Relaxed structures from a DFT study of a Si vacancy near the interface of SiO2 on relaxed Si0.25Ge0.75(001)

They can include metastable forms and reference structures, such as a clean host or a free molecule. Learned potentials proposed many of the starting structures, and made any amorphous part.

A periodic cell (Ge70H4O72Si65, charge -1, net moment 1 μB), relaxed in r2SCAN:
211
Lattice="11.2212 0 0 0 11.2212 0 0.0683 0.5976 30.4881" pbc="T T T"
O 10.639 5.517 0.104
O 11.195 0.357 0.33
O 5.382 9.289 0.439
O 3.58 11.118 0.437
Ge 6.679 1.153 0.469
Ge 1.706 7.425 0.497
Si 4.825 4.816 0.703
Si 6.709 6.382 0.738
Si 1.008 1.533 0.833
Si 10.136 10.41 0.802
Si 9.676 4.488 0.917
Si 5.904 8.379 1.71
Si 2.791 0.389 1.825
Ge 5.702 2.93 1.92
Ge 2.944 5.814 1.881
Ge 8.374 0.194 2.014
Ge 0.133 8.668 1.958
Ge 11.075 3.039 2.161
Ge 8.349 5.762 2.334
Ge 4.212 1.606 3.339
Ge 4.336 7.267 3.297
Ge 7.082 9.827 3.319
Ge 1.614 10.038 3.328
Ge 1.496 4.415 3.361
Ge 9.902 7.287 3.432
Ge 9.728 1.588 3.544
Ge 7.05 4.191 3.592
Ge 5.631 0.093 4.707
Ge 0.069 0.137 4.774
Si 2.873 3.01 4.78
Ge 5.61 5.747 4.808
Ge 0.071 5.801 4.802
Si 2.951 8.63 4.762
Si 8.512 8.622 4.838
Si 8.467 2.945 5.013
Ge 7.034 1.493 6.225
Ge 1.477 1.6 6.16
Si 4.222 4.365 6.205
Si 9.899 4.387 6.227
Ge 1.515 7.233 6.157
Ge 7.105 7.173 6.166
Si 4.272 9.977 6.179
Si 9.891 9.98 6.203
Ge 2.89 0.163 7.579
Ge 0.073 2.992 7.602
Ge 5.636 2.966 7.601
Ge 2.866 5.776 7.599
Ge 8.503 5.773 7.612
Ge 0.069 8.601 7.602
Ge 5.676 8.598 7.572
Ge 8.505 11.35 7.62
Ge 9.889 1.581 9.034
Ge 7.106 4.343 9.037
Ge 1.486 4.362 9.048
Ge 4.272 7.197 9.017
Ge 1.5 9.979 9.045
Ge 7.095 9.955 9.043
Ge 4.25 1.579 9.059
Ge 9.877 7.196 9.054
Si 8.535 2.979 10.438
Ge 5.658 5.759 10.433
Si 2.908 8.588 10.437
Si 8.476 8.59 10.443
Si 2.895 3.001 10.451
Ge 0.046 5.74 10.458
Ge 0.074 11.387 10.465
Ge 5.682 11.375 10.462
Ge 7.126 1.621 11.834
Si 4.259 4.373 11.832
Ge 1.509 7.157 11.811
Ge 7.077 7.187 11.836
Si 4.287 9.947 11.825
Si 9.851 9.968 11.787
Ge 1.524 1.61 11.861
Si 9.897 4.325 11.858
Ge 11.234 8.548 13.131
Ge 5.716 3.074 13.229
Ge 8.456 5.703 13.198
Ge 2.964 11.384 13.22
Ge 8.528 11.389 13.221
Ge 0.132 3.021 13.322
Ge 2.897 5.742 13.283
Ge 5.617 8.55 13.287
Ge 1.443 9.945 14.486
Ge 4.402 1.613 14.647
Ge 9.881 7.084 14.576
Ge 7.128 9.952 14.622
Ge 9.897 1.606 14.681
Ge 6.998 4.519 14.777
Ge 4.226 7.12 14.798
Ge 1.605 4.349 14.871
Si 8.539 8.532 15.928
Si 8.463 3.051 15.99
Si 2.705 8.575 16.005
Ge 0.117 11.34 16.003
Ge 5.788 11.385 16.086
Si 3.074 2.855 16.231
Ge 0.069 5.818 16.174
Ge 5.49 5.743 16.413
Si 10.325 9.495 17.125
Ge 3.78 10.391 17.096
Si 2.061 0.884 17.168
Si 0.836 7.826 17.319
Si 7.287 1.593 17.373
Si 7.023 7.41 17.362
Ge 9.915 4.226 17.506
H 10.915 3.179 18.019
O 8.547 0.913 18.221
Si 4.38 3.691 18.211
O 7.83 6.423 18.363
O 6.453 8.604 18.384
H 3.975 10.092 18.577
O 9.875 9.882 18.675
O 1.817 0.861 18.825
O 3.241 4.715 18.848
O 4.062 2.221 18.982
O 0.925 7.668 18.98
O 5.79 3.955 19.087
Si 8.815 5.498 19.216
Si 9.016 11.073 19.347
O 0.797 5.174 19.729
Si 2.795 1.692 19.818
O 9.859 6.523 19.946
Si 6.622 9.216 19.867
Si 0.242 6.657 20.041
O 7.641 10.468 19.96
Si 2.198 4.481 20.059
O 1.902 2.934 20.349
O 7.921 4.748 20.362
O 5.171 9.698 20.444
O 9.953 0.577 20.468
Si 6.351 4.363 20.55
O 7.176 8.103 20.922
O 3.337 0.916 21.125
O 5.435 5.596 21.072
O 3.765 7.564 21.156
O 2.824 5.107 21.41
O 0.652 7.06 21.547
Si 4.058 6.084 21.729
Si 4.354 8.985 21.653
O 6.281 3.267 21.769
Si 10.626 11.418 21.894
O 1.013 11.502 22.026
O 3.107 9.822 22.215
O 10.219 9.877 22.161
Si 2.594 11.352 22.32
Si 6.948 8.107 22.525
O 5.465 8.714 22.828
O 10.02 1.154 23.037
O 7.113 6.599 23.042
Si 0.325 6.727 23.085
O 4.131 6.124 23.345
O 8.028 9.015 23.3
Si 6.38 3.018 23.372
O 10.915 5.259 23.375
Si 9.629 9.094 23.432
O 10.34 7.673 23.558
O 7.715 2.179 23.707
O 3.012 0.643 23.802
O 5.161 2.092 23.87
O 1.671 6.945 23.959
Si 9.203 1.878 24.215
O 6.353 4.408 24.228
Si 7.074 5.846 24.463
Si 3.058 6.352 24.535
O 9.918 3.247 24.621
Si 10.057 4.837 24.689
Si 4.084 1.344 24.798
O 9.969 9.819 24.798
O 8.61 5.544 24.877
O 2.801 4.949 25.282
O 6.331 6.848 25.53
O 9.221 0.955 25.553
O 3.722 7.388 25.581
O 3.287 2.427 25.69
O 4.787 11.547 25.867
O 10.935 5.208 25.993
Si 10.086 10.877 25.967
O 0.449 11.188 26.148
Si 3.292 3.876 26.373
Si 5.115 7.554 26.39
O 5.188 9.134 26.788
O 4.738 4.25 26.996
Si 4.46 10.559 27.127
O 2.833 10.462 27.185
O 9.528 10.196 27.328
Si 1.395 11.135 27.465
O 2.306 3.876 27.636
Si 10.77 5.108 27.586
O 5.085 6.736 27.791
O 1.504 1.423 27.986
O 9.273 5.589 27.984
O 11.037 3.585 28.121
Si 5.294 5.178 28.196
O 6.849 4.751 28.342
O 0.623 6.131 28.256
Si 1.282 2.943 28.442
O 0.63 10.231 28.571
O 4.945 11.108 28.605
Si 10.302 9.74 28.672
O 10.356 8.154 28.931
Si 8.11 5.426 29.087
Si 0.219 7.079 29.518
O 4.558 4.967 29.624
H 7.44 2.312 29.72
O 7.57 6.828 29.747
O 9.538 10.44 29.907
O 1.593 2.987 30.021
Si 5.08 11.315 30.241
O 8.701 4.468 30.275
H 2.773 9.039 30.432

A periodic cell (Ge70H4O72Si65, charge -1, net moment 1 μB), relaxed in r2SCAN:
211
Lattice="11.2212 0 0 0 11.2212 0 0.0683 0.5976 30.4881" pbc="T T T"
O 10.651 5.481 0.145
O 11.149 0.333 0.33
O 3.578 11.135 0.42
Ge 6.679 1.18 0.499
Ge 1.702 7.419 0.513
O 5.375 9.307 0.453
Si 4.806 4.812 0.721
Si 6.682 6.386 0.732
Si 0.97 1.498 0.836
Si 10.085 10.384 0.776
Si 9.641 4.469 0.918
Si 5.883 8.38 1.716
Si 2.773 0.38 1.81
Ge 5.683 2.938 1.939
Ge 2.925 5.805 1.891
Ge 0.1 8.658 1.94
Ge 8.355 0.183 2.017
Ge 11.042 3.019 2.154
Ge 8.32 5.761 2.323
Ge 4.181 1.605 3.329
Ge 1.461 4.406 3.348
Ge 4.313 7.265 3.296
Ge 7.054 9.826 3.32
Ge 1.585 10.032 3.306
Ge 9.873 7.284 3.418
Ge 9.705 1.574 3.543
Ge 7.028 4.199 3.594
Ge 5.599 0.096 4.694
Si 2.918 8.629 4.744
Ge 0.051 0.133 4.761
Si 2.841 3.008 4.765
Ge 0.04 5.799 4.784
Ge 5.588 5.751 4.803
Si 8.488 8.622 4.826
Si 8.442 2.942 5.001
Ge 1.45 1.601 6.144
Ge 1.482 7.237 6.136
Ge 6.998 1.501 6.208
Si 4.192 4.368 6.182
Si 9.87 4.389 6.207
Ge 7.079 7.177 6.154
Si 4.237 9.98 6.156
Si 9.866 9.985 6.183
Ge 5.644 8.606 7.543
Ge 2.861 0.164 7.557
Ge 0.043 2.997 7.575
Ge 5.601 2.977 7.582
Ge 2.839 5.784 7.566
Ge 8.476 5.774 7.592
Ge 0.039 8.608 7.58
Ge 8.475 11.359 7.588
Ge 4.218 1.581 9.032
Ge 9.85 1.595 8.999
Ge 1.461 4.371 9.005
Ge 7.065 4.36 9.015
Ge 4.237 7.209 8.983
Ge 9.846 7.204 9.025
Ge 1.465 9.991 9.021
Ge 7.065 9.963 9.002
Si 2.854 3.008 10.41
Si 8.495 2.992 10.402
Ge 0.034 5.757 10.411
Ge 5.623 5.79 10.408
Si 2.875 8.596 10.403
Si 8.438 8.599 10.404
Ge 0.031 11.404 10.428
Ge 5.661 11.38 10.422
Si 9.812 9.975 11.739
Ge 1.467 1.637 11.821
Ge 7.107 1.615 11.796
Si 4.227 4.38 11.774
Si 9.866 4.358 11.789
Ge 1.481 7.166 11.787
Ge 7.026 7.234 11.822
Si 4.256 9.959 11.775
Ge 8.469 5.762 13.126
Ge 11.191 8.565 13.086
Ge 2.93 11.406 13.131
Ge 5.657 3.055 13.153
Ge 2.862 5.722 13.242
Ge 8.489 11.361 13.191
Ge 0.057 3.063 13.274
Ge 5.595 8.629 13.294
Ge 1.428 9.96 14.395
Ge 4.368 1.575 14.567
Ge 9.856 1.599 14.627
Ge 7.068 4.453 14.624
Ge 9.836 7.141 14.573
Ge 4.161 7.157 14.73
Ge 7.035 10.076 14.69
Ge 1.498 4.393 14.827
Si 8.414 2.978 15.947
Si 8.492 8.614 15.916
Ge 0.172 11.401 15.909
Si 2.627 8.599 15.95
Si 2.987 2.854 16.073
Ge 5.858 0.442 16.187
Ge 5.707 5.852 16.156
Ge 11.224 5.895 16.191
Ge 3.883 10.351 16.911
Si 2.164 0.823 17.105
Si 10.162 9.777 17.103
Si 4.683 4 17.35
Si 0.733 7.985 17.34
Ge 9.874 4.155 17.418
Si 7.14 7.407 17.452
H 10.917 3.131 17.903
O 9.425 10.667 18.294
H 4 9.964 18.386
O 7.968 6.443 18.46
O 6.441 8.515 18.467
Si 6.055 2.192 18.587
O 3.88 4.853 18.557
O 2.098 0.7 18.773
O 7.559 1.428 18.851
O 1.012 7.747 18.967
O 4.725 1.319 19.08
Si 8.962 5.418 19.214
O 1.324 5.183 19.341
Si 8.564 11.479 19.402
Si 3.224 1.44 19.683
O 2.603 2.919 19.724
Si 2.753 4.494 19.657
O 6.128 3.286 19.823
O 10.188 6.28 19.84
Si 0.561 6.502 19.9
Si 6.55 9.158 19.951
O 7.569 10.394 20.079
O 9.707 0.792 20.482
O 8.172 4.781 20.489
O 5.082 9.644 20.479
Si 6.707 4.256 20.941
O 7.082 8.046 21.024
O 3.144 4.966 21.146
O 5.678 5.49 21.146
O 3.292 0.922 21.202
O 3.898 7.466 21.295
O 0.932 6.773 21.446
Si 4.255 5.951 21.735
Si 4.311 8.966 21.738
Si 10.469 11.546 21.853
O 10.05 9.998 22.04
O 0.888 11.56 22.029
O 2.997 9.789 22.206
O 6.824 3.431 22.327
Si 2.485 11.341 22.33
Si 6.886 8.085 22.631
O 5.443 8.806 22.927
Si 0.482 6.702 22.985
O 9.868 1.23 23.051
O 6.933 6.582 23.209
O 4.164 5.856 23.349
O 10.541 7.768 23.264
O 8.077 8.888 23.35
Si 9.67 9.101 23.315
O 11.015 5.296 23.406
O 2.989 0.639 23.794
Si 6.503 3.038 23.852
O 1.795 6.955 23.905
O 5.124 2.211 24.015
O 7.651 2.014 24.342
Si 9.253 1.875 24.392
Si 3.141 6.305 24.521
O 9.87 3.333 24.598
O 6.485 4.427 24.713
Si 10.125 4.904 24.699
Si 7.149 5.913 24.661
O 10.033 9.822 24.685
Si 4.017 1.356 24.832
O 8.745 5.738 24.855
O 2.788 4.991 25.379
O 3.877 7.391 25.466
O 9.613 0.972 25.683
O 3.165 2.413 25.707
O 6.492 6.947 25.742
Si 10.268 10.748 25.945
O 4.712 11.546 25.899
O 10.986 5.193 26.03
O 0.649 10.871 26.146
Si 3.226 3.851 26.42
Si 5.152 7.574 26.45
O 5.208 9.144 26.872
O 4.675 4.159 27.068
Si 4.504 10.58 27.203
O 9.625 10.061 27.268
O 2.905 10.434 27.418
Si 10.752 5.101 27.615
Si 1.43 11.045 27.551
O 2.218 3.839 27.658
O 4.962 6.693 27.799
O 1.353 1.38 27.932
O 9.248 5.604 27.969
O 10.96 3.573 28.162
Si 5.239 5.146 28.215
O 6.813 4.778 28.324
O 0.61 6.11 28.294
Si 1.194 2.892 28.443
O 5.062 11.178 28.629
Si 10.301 9.688 28.687
O 0.631 10.185 28.668
O 10.333 8.114 29
Si 8.077 5.446 29.069
Si 0.218 7.05 29.561
H 7.432 2.331 29.743
O 4.536 4.934 29.656
O 7.536 6.845 29.735
O 9.489 10.438 29.864
O 1.557 2.918 30.009
O 8.668 4.486 30.255
Si 5.107 11.348 30.271
H 2.767 9.032 30.446

A periodic cell (Ge70H4O72Si65, charge -2), relaxed in r2SCAN:
211
Lattice="11.2212 0 0 0 11.2212 0 0.0683 0.5976 30.4881" pbc="T T T"
O 10.624 5.523 0.097
O 11.193 0.353 0.326
O 5.376 9.284 0.435
O 3.573 11.114 0.436
Ge 6.674 1.149 0.47
Ge 1.701 7.425 0.5
Si 4.823 4.815 0.701
Si 6.705 6.383 0.739
Si 1.006 1.529 0.833
Si 10.134 10.408 0.808
Si 9.669 4.489 0.915
Si 5.9 8.377 1.711
Si 2.786 0.384 1.828
Ge 5.696 2.928 1.92
Ge 2.941 5.811 1.88
Ge 8.371 0.192 2.016
Ge 0.13 8.666 1.963
Ge 11.071 3.039 2.154
Ge 8.343 5.759 2.335
Ge 4.209 1.6 3.34
Ge 4.335 7.263 3.297
Ge 7.079 9.821 3.319
Ge 1.613 10.035 3.332
Ge 1.493 4.41 3.36
Ge 9.899 7.281 3.436
Ge 9.728 1.586 3.544
Ge 7.046 4.186 3.594
Ge 5.63 11.309 4.708
Ge 0.068 0.133 4.777
Si 2.869 3.004 4.78
Ge 5.607 5.742 4.811
Ge 0.069 5.795 4.804
Si 2.95 8.624 4.764
Si 8.509 8.616 4.84
Si 8.465 2.939 5.014
Ge 7.035 1.485 6.227
Ge 1.476 1.594 6.165
Si 4.219 4.358 6.205
Si 9.898 4.381 6.229
Ge 1.515 7.225 6.16
Ge 7.104 7.166 6.171
Si 4.272 9.971 6.18
Si 9.889 9.973 6.205
Ge 2.891 0.155 7.583
Ge 0.07 2.985 7.606
Ge 5.636 2.958 7.598
Ge 2.865 5.768 7.603
Ge 8.502 5.764 7.617
Ge 0.068 8.593 7.604
Ge 5.675 8.592 7.576
Ge 8.504 11.341 7.623
Ge 9.888 1.571 9.038
Ge 7.104 4.331 9.039
Ge 4.274 7.189 9.021
Ge 7.096 9.946 9.05
Ge 1.5 9.97 9.048
Ge 4.254 1.571 9.062
Ge 1.484 4.352 9.054
Ge 9.878 7.186 9.058
Si 8.531 2.967 10.443
Ge 5.661 5.752 10.437
Si 2.91 8.58 10.44
Si 8.476 8.576 10.449
Si 2.894 2.987 10.454
Ge 0.043 5.728 10.466
Ge 0.076 11.377 10.468
Ge 5.685 11.368 10.469
Ge 7.129 1.611 11.848
Si 4.258 4.365 11.831
Ge 1.508 7.149 11.813
Ge 7.08 7.172 11.847
Si 4.292 9.936 11.831
Si 9.851 9.96 11.79
Ge 1.527 1.597 11.866
Si 9.893 4.308 11.867
Ge 11.236 8.541 13.136
Ge 5.709 3.068 13.233
Ge 8.451 5.68 13.215
Ge 2.975 11.378 13.227
Ge 8.533 11.372 13.235
Ge 0.12 2.992 13.328
Ge 2.891 5.731 13.283
Ge 5.635 8.55 13.295
Ge 1.45 9.937 14.492
Ge 9.882 7.073 14.579
Ge 4.421 1.594 14.658
Ge 9.882 1.599 14.708
Ge 7.113 9.968 14.651
Ge 7.011 4.478 14.801
Ge 4.224 7.119 14.786
Ge 1.593 4.332 14.862
Si 8.546 8.533 15.924
Si 8.384 2.943 16.041
Si 2.724 8.578 16.008
Ge 0.121 11.327 16.011
Ge 5.879 11.476 16.14
Si 3.069 2.848 16.21
Ge 0.06 5.793 16.171
Ge 5.486 5.738 16.393
Si 10.352 9.463 17.132
Ge 3.837 10.406 17.06
Si 2.081 0.868 17.158
Si 7.023 7.404 17.344
Si 0.859 7.792 17.307
Ge 9.877 4.193 17.475
Si 7.25 1.671 17.688
H 10.897 3.183 18.027
O 8.672 0.816 18.136
Si 4.347 3.743 18.185
O 7.81 6.41 18.352
O 6.459 8.601 18.372
H 3.971 10.095 18.55
O 9.947 9.806 18.707
O 1.846 0.865 18.821
O 3.14 4.729 18.779
O 4.059 2.28 18.979
O 0.942 7.62 18.973
O 5.686 4.115 19.117
Si 8.804 5.484 19.193
Si 9.081 11.033 19.315
Si 2.811 1.713 19.807
O 0.744 5.146 19.795
Si 6.651 9.222 19.846
O 9.836 6.53 19.926
O 7.696 10.448 19.944
Si 2.174 4.48 20.045
Si 0.217 6.649 20.04
O 1.903 2.934 20.366
O 7.907 4.756 20.358
O 5.206 9.715 20.438
O 9.995 0.545 20.461
Si 6.331 4.412 20.556
O 7.187 8.1 20.908
O 3.367 0.938 21.116
O 3.757 7.591 21.14
O 5.478 5.659 21.161
O 2.854 5.117 21.369
O 0.619 7.073 21.551
Si 4.373 9.002 21.632
Si 4.055 6.116 21.725
O 6.252 3.287 21.756
Si 10.659 11.417 21.889
O 1.041 11.531 22.034
O 3.136 9.845 22.209
O 10.289 9.873 22.192
Si 2.624 11.375 22.307
Si 6.964 8.126 22.506
O 5.473 8.707 22.815
O 10.024 1.148 23.028
O 7.175 6.641 23.071
Si 0.291 6.734 23.084
O 4.085 6.162 23.345
O 8.029 9.076 23.257
Si 6.381 3.046 23.351
O 10.898 5.258 23.378
Si 9.628 9.103 23.431
O 10.292 7.66 23.565
O 7.736 2.235 23.683
O 3.035 0.659 23.796
O 5.189 2.1 23.883
O 1.628 6.962 23.977
Si 9.21 1.885 24.197
O 6.332 4.438 24.206
Si 7.077 5.858 24.467
Si 3.023 6.374 24.538
O 9.951 3.233 24.634
Si 10.055 4.827 24.697
Si 4.098 1.36 24.796
O 9.947 9.794 24.823
O 8.598 5.508 24.906
O 2.779 4.965 25.285
O 9.198 0.95 25.532
O 6.319 6.854 25.534
O 3.7 7.398 25.592
O 3.294 2.445 25.681
O 4.788 11.563 25.875
O 10.936 5.211 25.996
Si 10.066 10.881 25.963
O 0.431 11.195 26.139
Si 3.285 3.893 26.366
Si 5.101 7.561 26.388
O 5.178 9.143 26.782
O 4.732 4.271 26.987
Si 4.451 10.567 27.124
O 2.823 10.47 27.17
O 9.513 10.22 27.338
Si 1.384 11.142 27.451
O 2.306 3.879 27.635
Si 10.769 5.114 27.588
O 5.077 6.75 27.794
O 1.495 1.43 27.969
O 9.272 5.594 27.984
O 11.037 3.592 28.128
Si 5.289 5.19 28.193
O 6.844 4.762 28.334
O 0.622 6.137 28.257
Si 1.282 2.946 28.44
O 0.624 10.24 28.562
O 4.931 11.108 28.605
Si 10.296 9.748 28.671
O 10.355 8.161 28.919
Si 8.106 5.43 29.085
Si 0.213 7.086 29.517
O 4.555 4.97 29.62
H 7.431 2.305 29.716
O 7.568 6.831 29.745
O 9.535 10.438 29.913
O 1.598 2.977 30.018
Si 5.074 11.312 30.242
O 8.694 4.468 30.27
H 2.764 9.037 30.424

A periodic cell (Ge70H4O72Si65, charge -1, net moment 1 μB), relaxed in r2SCAN:
211
Lattice="11.2212 0 0 0 11.2212 0 0.0683 0.5976 30.4881" pbc="T T T"
O 10.645 5.506 0.14
O 11.141 0.36 0.315
O 5.371 9.331 0.441
O 3.575 11.16 0.406
Ge 6.673 1.211 0.496
Ge 1.697 7.443 0.504
Si 4.8 4.841 0.707
Si 6.679 6.409 0.716
Si 0.964 1.522 0.823
Si 10.079 10.409 0.759
Si 9.637 4.49 0.91
Si 5.874 8.402 1.704
Si 2.764 0.402 1.796
Ge 5.668 2.966 1.931
Ge 2.917 5.83 1.881
Ge 0.088 8.682 1.927
Ge 8.347 0.205 2.004
Ge 11.034 3.04 2.144
Ge 8.31 5.781 2.311
Ge 4.162 1.632 3.318
Ge 1.446 4.434 3.336
Ge 4.3 7.294 3.284
Ge 7.038 9.852 3.307
Ge 1.569 10.059 3.293
Ge 9.855 7.311 3.405
Ge 9.689 1.6 3.531
Ge 7.01 4.229 3.586
Ge 5.578 0.121 4.682
Ge 0.03 0.158 4.749
Si 2.898 8.656 4.731
Si 2.817 3.034 4.754
Ge 0.019 5.824 4.771
Ge 5.568 5.781 4.794
Si 8.467 8.646 4.814
Si 8.421 2.968 4.988
Ge 1.421 1.629 6.133
Ge 7.055 7.208 6.146
Ge 1.457 7.264 6.121
Si 4.211 10.009 6.146
Ge 6.972 1.53 6.194
Si 4.164 4.399 6.167
Si 9.845 4.416 6.195
Si 9.84 10.011 6.17
Ge 2.829 0.194 7.546
Ge 5.614 8.634 7.536
Ge 8.444 0.162 7.574
Ge 5.565 3.003 7.563
Ge 11.233 3.023 7.566
Ge 2.807 5.81 7.554
Ge 8.449 5.801 7.582
Ge 11.23 8.632 7.564
Ge 4.175 1.621 9.02
Ge 9.811 1.623 8.988
Ge 1.425 4.402 8.997
Ge 7.023 4.388 8.992
Ge 4.201 7.237 8.972
Ge 9.819 7.233 9.015
Ge 1.429 10.017 9.005
Ge 7.028 10 8.995
Ge 11.212 0.205 10.412
Si 2.816 3.046 10.408
Si 8.44 3.017 10.382
Ge 5.584 5.81 10.393
Ge 11.216 5.781 10.408
Si 2.833 8.624 10.39
Si 8.4 8.626 10.385
Ge 5.612 11.419 10.408
Si 9.768 10.003 11.725
Ge 1.42 1.667 11.805
Ge 7.035 1.663 11.793
Si 4.184 4.418 11.782
Si 9.796 4.387 11.762
Ge 1.454 7.191 11.781
Ge 6.993 7.255 11.793
Si 4.216 9.991 11.756
Ge 8.384 5.762 13.117
Ge 11.145 8.582 13.064
Ge 2.879 11.429 13.121
Ge 5.635 3.135 13.188
Ge 11.196 3.075 13.228
Ge 5.526 8.615 13.249
Ge 8.426 11.401 13.157
Ge 2.864 5.794 13.261
Ge 1.374 9.982 14.381
Ge 9.769 7.159 14.525
Ge 9.763 1.636 14.599
Ge 4.273 1.672 14.566
Ge 7.022 10.018 14.611
Ge 1.422 4.428 14.736
Ge 6.936 4.608 14.702
Ge 4.221 7.164 14.802
Si 8.316 3.065 15.906
Si 2.615 8.61 15.911
Si 8.441 8.592 15.916
Ge 11.241 11.372 15.863
Si 2.728 2.811 15.992
Ge 5.664 11.473 16.041
Ge 11.179 5.9 16.11
Ge 5.495 5.77 16.423
Ge 3.689 10.406 17.018
Si 1.925 0.85 17.077
Si 10.197 9.627 17.054
Ge 9.854 4.185 17.339
Si 0.732 7.942 17.258
Si 6.95 1.84 17.378
Si 7.086 7.399 17.444
H 10.903 3.158 17.806
O 8.089 1.21 18.44
O 8.072 6.548 18.454
O 6.454 8.541 18.496
H 3.887 10.074 18.497
O 9.684 10.227 18.506
O 1.69 0.773 18.738
Si 5.167 2.922 18.717
O 4.058 4.179 18.789
O 4.185 1.629 18.946
O 0.919 7.789 18.911
O 1.596 5.342 19.204
Si 8.98 5.414 19.15
Si 8.808 11.289 19.349
Si 2.76 1.49 19.713
Si 2.754 4.362 19.751
O 10.295 6.09 19.831
Si 0.635 6.494 19.838
O 2.095 2.926 20.027
Si 6.602 9.194 19.965
O 7.582 10.475 20.035
O 6.065 3.119 20.061
O 9.844 0.73 20.449
O 8.136 4.731 20.371
O 5.133 9.659 20.526
Si 6.729 4.246 20.992
O 3.118 0.791 21.108
O 5.706 5.493 21.132
O 7.17 8.107 21.054
O 3.184 4.916 21.204
O 3.935 7.451 21.278
O 0.986 6.753 21.397
Si 4.285 5.941 21.743
Si 4.354 8.942 21.759
Si 10.468 11.499 21.885
O 9.951 9.981 22.044
O 0.863 11.436 22.178
O 3.039 9.735 22.271
O 6.954 3.523 22.417
Si 2.475 11.266 22.37
Si 6.928 8.065 22.654
Si 0.531 6.697 22.938
O 9.828 1.24 23.015
O 5.477 8.762 22.95
O 6.964 6.544 23.189
O 10.59 7.765 23.212
Si 9.684 9.069 23.335
O 11.064 5.3 23.389
O 4.219 5.869 23.358
O 8.1 8.823 23.454
O 3.057 0.654 23.765
Si 6.554 3.071 23.909
O 1.842 6.966 23.858
O 5.163 2.251 24.012
Si 9.278 1.884 24.384
O 7.674 2.022 24.406
Si 3.175 6.325 24.51
O 9.898 3.344 24.564
Si 10.163 4.914 24.678
Si 7.188 5.927 24.668
O 10.113 9.805 24.676
Si 4.055 1.385 24.821
O 6.521 4.447 24.789
O 8.789 5.759 24.836
O 2.801 5.02 25.371
O 3.904 7.417 25.455
O 9.684 0.975 25.654
O 3.18 2.438 25.677
O 6.529 6.99 25.72
Si 10.325 10.748 25.929
O 4.737 11.578 25.898
O 11.01 5.194 26.02
O 0.703 10.869 26.141
Si 3.232 3.871 26.405
Si 5.184 7.603 26.433
O 5.238 9.172 26.86
O 4.676 4.175 27.064
O 9.659 10.078 27.247
Si 4.535 10.606 27.2
O 2.939 10.451 27.43
O 2.215 3.849 27.636
Si 10.757 5.109 27.604
Si 1.461 11.055 27.556
O 4.991 6.715 27.776
O 1.369 1.391 27.928
O 9.252 5.615 27.951
O 10.961 3.58 28.149
Si 5.247 5.167 28.201
O 6.818 4.789 28.314
O 0.612 6.117 28.291
Si 1.197 2.905 28.431
O 5.091 11.209 28.623
Si 10.319 9.706 28.675
O 0.652 10.198 28.668
O 10.341 8.131 28.982
Si 8.082 5.462 29.056
O 4.534 4.968 29.64
Si 0.219 7.065 29.552
H 7.42 2.362 29.736
O 7.537 6.862 29.719
O 9.495 10.459 29.842
O 1.557 2.942 29.997
O 8.672 4.505 30.243
Si 5.11 11.377 30.266
H 2.762 9.056 30.438
